Calculations on gaseous SiMe2(NHtBu) (name: (tert-butylamido)dimethylsilicon) with G0W0@ωB97X-D3(BJ)//ωB97X-D3(BJ) (remark: not checked against measurements) yield an ionisation energy of occupied level 13, counted from the highest, degenerate levels grouped of 14.5 eV, an ionisation energy of occupied level 14, counted from the highest, degenerate levels grouped of 14.8 eV, an ionisation energy of occupied level 15, counted from the highest, degenerate levels grouped of 15.3 eV, an ionisation energy of occupied level 16, counted from the highest, degenerate levels grouped of 16.0 eV, an ionisation energy of occupied level 17, counted from the highest, degenerate levels grouped of 16.5 eV and an ionisation energy of occupied level 18, counted from the highest, degenerate levels grouped of 18.5 eV.
Calculations on gaseous Mo(EtCp)(CO)2(NO) (name: dicarbonyl(ethylcyclopentadienyl)(nitrosyl)molybdenum) with G0W0@ωB97X-D3(BJ)//ωB97X-D3(BJ) (remark: not checked against measurements) yield an ionisation energy of occupied level 13, counted from the highest, degenerate levels grouped of 16.2 eV, an ionisation energy of occupied level 14, counted from the highest, degenerate levels grouped of 17.3 eV, an ionisation energy of occupied level 15, counted from the highest, degenerate levels grouped of 18.2 eV, an ionisation energy of occupied level 16, counted from the highest, degenerate levels grouped of 18.3 eV, an ionisation energy of occupied level 17, counted from the highest, degenerate levels grouped of 18.5 eV and an ionisation energy of occupied level 18, counted from the highest, degenerate levels grouped of 18.5 eV.
With G0W0@ωB97X-D3(BJ)//ωB97X-D3(BJ), we obtain for gaseous CuCl(NH2) (name: amidochlorocopper) (remark: not checked against measurements) an ionisation energy of occupied level 13, counted from the highest, degenerate levels grouped of 12.5 eV, an ionisation energy of occupied level 14, counted from the highest, degenerate levels grouped of 13.5 eV, an ionisation energy of occupied level 15, counted from the highest, degenerate levels grouped of 15.7 eV, an ionisation energy of occupied level 16, counted from the highest, degenerate levels grouped of 17.8 eV, an ionisation energy of occupied level 17, counted from the highest, degenerate levels grouped of 23.4 eV and an ionisation energy of occupied level 18, counted from the highest, degenerate levels grouped of 27.2 eV.
With G0W0@ωB97X-D3(BJ)//ωB97X-D3(BJ), we obtain for gaseous Zr(NHMe)(NMe2)3 (name: tris(dimethylamido)(methylamido)zirconium) (remark: not checked against measurements) an ionisation energy of occupied level 13, counted from the highest, degenerate levels grouped of 15.3 eV, an ionisation energy of occupied level 14, counted from the highest, degenerate levels grouped of 15.4 eV, an ionisation energy of occupied level 15, counted from the highest, degenerate levels grouped of 15.7 eV, an ionisation energy of occupied level 16, counted from the highest, degenerate levels grouped of 19.5 eV, an ionisation energy of occupied level 17, counted from the highest, degenerate levels grouped of 20.9 eV and an ionisation energy of occupied level 18, counted from the highest, degenerate levels grouped of 22.6 eV.
With G0W0@ωB97X-D3(BJ)//ωB97X-D3(BJ), we obtain for gaseous Ir(C5Me5)(CO)2 (name: dicarbonyl(pentamethylcyclopentadienyl)iridium) (remark: not checked against measurements) an ionisation energy of occupied level 13, counted from the highest, degenerate levels grouped of 14.6 eV, an ionisation energy of occupied level 14, counted from the highest, degenerate levels grouped of 14.8 eV, an ionisation energy of occupied level 15, counted from the highest, degenerate levels grouped of 14.8 eV, an ionisation energy of occupied level 16, counted from the highest, degenerate levels grouped of 14.9 eV, an ionisation energy of occupied level 17, counted from the highest, degenerate levels grouped of 15.0 eV and an ionisation energy of occupied level 18, counted from the highest, degenerate levels grouped of 15.3 eV.
Calculations on gaseous WCl5(SMe) (name: pentachloro(methanethiolato)tungsten) with G0W0@ωB97X-D3(BJ)//ωB97X-D3(BJ) (remark: not checked against measurements) yield an ionisation energy of occupied level 13, counted from the highest, degenerate levels grouped of 15.5 eV, an ionisation energy of occupied level 14, counted from the highest, degenerate levels grouped of 15.9 eV, an ionisation energy of occupied level 15, counted from the highest, degenerate levels grouped of 21.0 eV, an ionisation energy of occupied level 16, counted from the highest, degenerate levels grouped of 24.7 eV, an ionisation energy of occupied level 17, counted from the highest, degenerate levels grouped of 24.8 eV and an ionisation energy of occupied level 18, counted from the highest, degenerate levels grouped of 25.1 eV.
With G0W0@ωB97X-D3(BJ)//ωB97X-D3(BJ), we obtain for gaseous SiI(OMe)3 (name: iodotrimethoxysilane) (remark: not checked against measurements) an ionisation energy of occupied level 13, counted from the highest, degenerate levels grouped of 21.3 eV, an ionisation energy of occupied level 14, counted from the highest, degenerate levels grouped of 22.7 eV, an ionisation energy of occupied level 15, counted from the highest, degenerate levels grouped of 23.0 eV, an ionisation energy of occupied level 16, counted from the highest, degenerate levels grouped of 31.3 eV and an ionisation energy of occupied level 17, counted from the highest, degenerate levels grouped of 32.1 eV.
Calculations on gaseous BF2(OH2) (name: aquadifluoroboron) with G0W0@ωB97X-D3(BJ)//ωB97X-D3(BJ) (remark: not checked against measurements) yield an ionisation energy of occupied level 13, counted from the highest, degenerate levels grouped of 21.1 eV, an ionisation energy of occupied level 14, counted from the highest, degenerate levels grouped of 34.6 eV, an ionisation energy of occupied level 15, counted from the highest, degenerate levels grouped of 36.9 eV and an ionisation energy of occupied level 16, counted from the highest, degenerate levels grouped of 37.7 eV.